Simulation summary

Task: estimate the r²SCAN result for a Ru interstitial defect in baddeleyite (zirconium(IV) oxide).
Answer: closest ruthenium–oxygen distance, charge state +4 1.91 Å, closest ruthenium–oxygen distance, charge state +3 1.99 Å, closest ruthenium–oxygen distance, charge state +2 2.04 Å, closest ruthenium–oxygen distance, charge state +1 2.07 Å, closest ruthenium–oxygen distance, charge state 0 2.07 Å and closest ruthenium–oxygen distance, charge state -2 2.03 Å